When a GeSi2N4(010) slab in P2_1/m, No. 11 (t_film = 6.0 Å) is calculated with HSE06@PBE, the valence band maximum below the vacuum level is 7.05 eV.
When CdS (P63mc) is measured, the ionisation energy is 7.21 eV. When a cadmium sulfide(11-20) slab in P6_3/mmc, No. 194 (t_film = 11.5 Å) is calculated with vdW-DF-cx, the valence band maximum below the vacuum level is 6.26 eV.
When a free-standing 2D crystal of Hf2Sn2TeS3Se4 is calculated with RPBE (remark: doubtful), the valence band maximum below the vacuum level is 5.89 eV.
We ran HSE06 on an In3PAsSb(100) slab in Imm2, No. 44 (t_film = 8.7 Å) and found that its valence band maximum below the vacuum level is 5.07 eV.
We ran rev-vdW-DF2 on the (010) surface of SnGeTe2 in Cm (6.5 Å film) and found that its valence band maximum below the vacuum level is 4.53 eV.
We ran RPBE on a rocksalt lead selenide(001) slab in Fm-3m, No. 225 (t_film = 15.2 Å) and found that its valence band maximum below the vacuum level is 4.25 eV.
When the (100) surface of GeSiO4 in Pmn21 (5.6 Å film) is calculated with PBEsol, the valence band maximum below the vacuum level is 8.02 eV.
We ran PBE on a La3LuO6(010) slab in Cm, No. 8 (t_film = 7.7 Å) and found that its valence band maximum below the vacuum level is 3.98 eV.